Computed values

In4AsP3 [P-43m], Sn on P's site, an ordered alloy; DFT-HSE06 (remark: unreliable, as a larger cell changes the relaxation energy greatly; not checked against measurements); structural relaxation energy after a defect of charge 0 captures an electron 0.23 eV; mean phonon energy Eph for capture of an electron by the 0 charge state 20 meV
an O vacancy near the interface of SiO2 on Si0.5Ge0.5(001) strained to Si, 0.7 Å into the amorphous SiO2 from interface 2, at a site bonded to 2 Si; DFT-HSE06 (remark: one site in one model; one charge is only metastable; this method missed its lab check); E(+2/0) − EV, with EV of amorphous SiO₂ 3.40 eV; trap depth below the conduction band of amorphous SiO₂, +2/0 transition 4.07 eV; Et − Ev (+1/0), Si₀.₅Ge₀.₅ -2.01 eV; thermodynamic transition level (+1/0), energy below the conduction band edge of Si₀.₅Ge₀.₅ 2.75 eV; E(+1/0) − EV, with EV of amorphous SiO₂ 2.62 eV; trap depth below the conduction band of amorphous SiO₂, +1/0 transition 4.86 eV
gas-phase dissociative electron attachment e⁻ + RhCp(cod) → Rh(cod) + Cp⁻, cod: 1,5-cyclooctadiene; PBE0-D3(BJ)//ωB97X-D3(BJ) (remark: not checked against measurements); thermochemical threshold at 0 K 2.14 eV
reaction step from MoO₂Br₂* and AlH₃* to AlH₃Br* and MoO₂Br* on the Mo(110) facet; harmonic transition-state theory on r²SCAN+rVV10//rev-vdW-DF2 (remark: the same calculation in rev-vdW-DF2 missed its lab check on barriers; a bond is so stretched that an adsorbate may be little more than its pieces; the path may rise further; only an estimate, as no saddle converged); base-10 logarithm of the per-site reverse rate constant in s⁻¹ at 300 °C and unit coverages 4.8
adsorbed MoCl₂ on the Mo–Si-terminated t-MoSi₂(110) surface (t = tetragonal); RPBE//rev-vdW-DF2 (remark: the same calculation in rev-vdW-DF2 missed its lab check); E_form (ref. Mo(s), HCl(g), H₂(g)) -1.55 eV
free-standing (0001) film of 5 cation layers cut from layered hexagonal (P63/mmc) AlN, pristine surface, indexed using lattice parameters 3.3, 3.3 and 4.1 Å; r²SCAN+rVV10 (remark: not checked against measurements; the k-mesh can miss a band edge); energy from the valence band maximum to the vacuum level (average of both surfaces) 5.76 eV; electron affinity averaged over both surfaces 1.63 eV; theoretical E_gap (counting any surface states) 4.12 eV
Si₀.₅Ge₀.₅(100)(2×1) with one H at each end of every dimer, after taking up 1.6 × 10¹⁴ HF/cm², recoil ejection of SiF2 from the surface, kick along the outward normal to the group SiF2 as a whole, which has 1 Si-Si and 1 Si-Ge bonds to the surface and whose Si lies 1.45 Å below the highest atom, 1.22 nm² cell at 0 K, one trajectory after a recoil of 4.909 eV; r²SCAN molecular dynamics; maximum pull-back force F_max(SiF₂) 3.29 eV/Å; SiF₂ rise at max. force 1.01 Å; SiF₂ exit angle relative to the normal as it clears the surface 6 degrees; translational kinetic energy of SiF₂ parallel to the surface at the moment of escape 0.00 eV; kinetic part of the SiF₂ rovibrational energy at escape 0.16 eV; lattice kinetic energy as the departing SiF₂ clears the slab 0.76 eV
gaseous CuBr, name: copper monobromide; ωB97M-V//ωB97X-D3(BJ); Cu 4s AO contribution to the excess-electron MO (optimized anion) 72 %; Br 4p AO contribution to the excess-electron MO (optimized anion) 12 %; excess-electron orbital weight outside the occupied free-atom shells (relaxed anion) 12 %; r.m.s. radius of the attached electron's orbital in the geometry-optimised anion 2.3 Å